orthorhombic LaTaN2O [#42], C incorporated on the N sublattice (4-fold site), 1 in 12 by PET-OMAD-S (machine-learned potential) → substitution energy E_sub 3.10 eV